DFT (r2SCAN) run on ScRh₂Ga₃ [Cmcm] finished: mean atoms-in-molecules (AIM) charge on Sc = 1.59 e, mean atoms-in-molecules (AIM) charge on Rh = -1.02 e, mean atoms-in-molecules (AIM) charge on Ga = 0.15 e
DFT (r2SCAN) run on Sc₅Co₂Ir [I4/mcm] finished: average volume per atom = 18 Å³ per atom
GW (G₀W₀@r2SCAN) run on BiAlO₃ [R3m] finished: calculated direct gap Eg^dir = 4.55 eV, quasi-particle pole strength at the valence band top = 0.76, QP renormalization factor Z_CBM = 0.83, calculated fundamental gap including spin–orbit effects = 3.91 eV, calculated lowest direct bandgap including spin-orbit interaction = 4.18 eV
DFT (r2SCAN) run on RbNdCr2O8 [P-3m1] (remark: 4f levels left out) finished: E_above_hull = 8 meV per atom, density = 3.30 g/cm^3
r2SCAN+U run on CrTiAsO₆ [P-31c] finished: G-modulus = 121 GPa, E = 304 GPa, negative ratio of transverse to axial strain = 0.26, density = 5.09 g/cm^3, B = 205 GPa, A^U = 0.17
DFT (r2SCAN) run on Zr₆CoRh [I4/mmm] finished: plasma frequency = 3.48 eV, rms Fermi velocity ⟨v_F²⟩^(1/2) = 3.71 ×10⁵ m/s, interconnect figure of merit ρλ = 16.2 ×10⁻¹⁶ Ω m², plasma frequency along the direction where it is lowest = 2.97 eV, maximum plasma energy ħω_p = 3.71 eV, ρ0λ along the best axis = 14.2 ×10⁻¹⁶ Ω m²
DFT (r2SCAN) run on Sr₃Au₂Al₄ [C2/m] finished: plasma frequency = 4.04 eV, rms Fermi velocity ⟨v_F²⟩^(1/2) = 5.74 ×10⁵ m/s, interconnect figure of merit ρλ = 18.8 ×10⁻¹⁶ Ω m², plasma frequency along the direction where it is lowest = 3.43 eV, maximum plasma energy ħω_p = 4.67 eV, ρ0λ along the best axis = 14.6 ×10⁻¹⁶ Ω m²
r2SCAN+U+rVV10 run on FeCrO₂Cl₂ [Pmm2] finished: mean Bader atomic volume of iron = 8.2 Å^3, mean Bader atomic volume of chromium = 8.3 Å^3, mean Bader atomic volume of oxygen = 12.1 Å^3, mean Bader atomic volume of chlorine = 28.0 Å^3